Simulation summary

monoclinic Ga9Ir3Ca2 (No. 15) | r2SCAN | formation energy -0.63 eV per atom